Simulation summary

Formula  Space group  Theory  Result
Pb₄Ca₃Se₇  No. 166  r2SCAN+rVV10  formation energy -1.36 eV/atom
CdMg₄Na₃OF₁₁  No. 6  QSGW with the vertex  QP energy gap at the vertex-corrected QSGW level 7.72 eV; vertex-corrected QSGW direct band gap 7.74 eV